First-principles data

Formula, Symmetry, System, Method, Remark, Result
SiC, P63mc, "recoiling C atom, 4H polytype, on one of the polytype's inequivalent sites, bonded to 4 Si, 192-atom cell at 0 K, kicked about 3° off [0001], 68° from pointing at a bonded neighbour, on a line that passes 0.2 Å from the Si atom 3.1 Å ahead", r2SCAN molecular dynamics, -, peak kinetic energy of any non-PKA atom (97.2 eV recoil) 55.8 eV; peak kinetic energy of any non-PKA atom (106 eV recoil) 61.1 eV
WS2, -, "recoiling S atom, 2H polytype, bonded to 3 W, 150-atom cell at 0 K, at r2SCAN+rVV10's lattice, kicked about 3° off [000-1], 128° from pointing at a bonded neighbour, on a line that passes 0.2 Å from the W atom 4.7 Å ahead", r2SCAN molecular dynamics, -, peak kinetic energy of any non-PKA atom (6.91 eV recoil) 1.0 eV; peak kinetic energy of any non-PKA atom (8.29 eV recoil) 1.3 eV; peak kinetic energy of any non-PKA atom (9.09 eV recoil) 0.6 eV; peak kinetic energy of any non-PKA atom (9.95 eV recoil) 0.8 eV
BN, F-43m, "recoiling B atom, T = 0 K, N = 184 atoms, CN = 4 (N), PKA direction [0.34 0.92 -1], 49° off the PKA→N bond vector, impact parameter b = 0.6 Å to B 2.5 Å ahead", r2SCAN molecular dynamics, -, peak kinetic energy of any non-PKA atom (11.9 eV recoil) 1.6 eV; peak kinetic energy of any non-PKA atom (14.3 eV recoil) 1.7 eV; peak kinetic energy of any non-PKA atom (17.2 eV recoil) 2.4 eV; peak kinetic energy of any non-PKA atom (20.6 eV recoil) 3.1 eV; peak kinetic energy of any non-PKA atom (22.6 eV recoil) 3.3 eV; peak kinetic energy of any non-PKA atom (24.8 eV recoil) 2.4 eV
InGaZnO4, -, "recoiling O atom, layered, Ga/Zn-ordered structure, axes b < a < c, bonded to 1 Ga and 3 In, 182-atom cell at 0 K, kicked along [-1 0.49 -0.37], 60° from pointing at a bonded neighbour, on a line that passes 0.8 Å from the Zn atom 3.7 Å ahead", r2SCAN molecular dynamics, "may be off, as a trajectory didn't conserve energy well", peak kinetic energy of any non-PKA atom (20.6 eV recoil) 5.2 eV
HfO2, -, "recoiling Hf atom, monoclinic baddeleyite structure, axes a < b < c, β = 99°, bonded to 7 O, 192-atom cell at 0 K, kicked along [0.39 -0.19 -1], 57° from pointing at a bonded neighbour, on a line that passes 1.2 Å from the O atom 3.5 Å ahead", r2SCAN molecular dynamics, -, peak kinetic energy of any non-PKA atom (35.7 eV recoil) 4.5 eV; peak kinetic energy of any non-PKA atom (39.1 eV recoil) 4.9 eV; peak kinetic energy of any non-PKA atom (46.9 eV recoil) 5.7 eV; peak kinetic energy of any non-PKA atom (51.4 eV recoil) 6.5 eV